Calculated properties

formula; space group; case; functional; remark; result
CH3 adlayer on the Al-terminated γ-TiAl(110) surface; -; 1.37 nm² surface supercell; optB88-vdW//rev-vdW-DF2; "not checked against measurements; the surface itself rearranges; at best metastable in rev-vdW-DF2; lies above a mixture of thinner and denser layers in rev-vdW-DF2; may be far too high, as forms that rebuild the surface were set aside"; integral adsorption energy per adsorbate at 13.9 nm⁻² (negative if bound) -1.43 eV
the gas-phase reaction TeMeBr → TeMe + Br; -; -; ωB97M(2)//PBE0-D3(BJ); spin-orbit coupling is treated only roughly; BDE_298 212.7 kJ mol⁻¹
indium gallium zinc oxide; R3m; N interstitial; r²SCAN with HSE06 band edges; "a lower state may be missing; an unsure finite-size correction; a charge may not be stable; the host's gap may be too narrow"; "transition level ε(3+/2+) measured from the VBM 0.90 eV; transition level ε(3+/2+) measured down from the CBM 2.13 eV"
tungsten disilicide; I4/mmm; vacancy-mediated migration of Ti, occupying the W lattice site, associated with a missing W atom; PBEsol on r²SCAN geometries; "the same calculation in r2SCAN missed its lab check; may not be converged with the cell's size; an upper bound"; diffusion activation energy at constant vacancy concentration 6.72 eV
the gas-phase dissociative ionization e⁻ + Rh(CO)(NH3) → Rh(CO)⁺ + NH3 + 2 e⁻; -; -; ωB97M-V//ωB97X-D3(BJ); "not checked against measurements; unsure, as CCSD(T) disagrees"; 0 K thermochemical threshold energy 8.93 eV
O-covered Mo(110) (0.50 ML, threefold sites, 2×1); -; "C atom (bonded to 3 H and Si; one of 3 alike) of intact adsorbed SiMe3Cl, surface coverage 0.89 nm⁻²"; r²SCAN ΔSCF on r²SCAN+rVV10 geometries; "its lab check passed, but had no case like this; at best metastable, as a reacted form is lower; the hole is probably overscreened in this small cell"; C 1s binding energy (referenced to the Fermi level, calibrated to one measured line) 284.40 eV
one H2 molecule on free-standing pristine monolayer 1H-MoSe2; -; physisorbed configuration; r²SCAN+rVV10; -; net magnetic moment 0.00 μB
H-free amorphous silicon oxycarbide with 9 at.% C (Si42C10O64 model); -; one NO molecule, bottleneck in one amorphous cell, ringed by 6 Si, 1 C and 5 O atoms, centred 1.6 Å from the closest atom of the unperturbed matrix, shortest contact d(O–O) = 2.27 Å; rev-vdW-DF2 on r²SCAN+rVV10 geometries; "not checked against measurements; the glass is a bond-switching model; the search can miss sites where the gas takes an electron or reacts"; "activation energy for permeation, from the gas phase to the top of the easiest path through the glass 2.15 eV; energy barrier for diffusion along the easiest path through the glass (highest point minus lowest-energy site) 2.47 eV"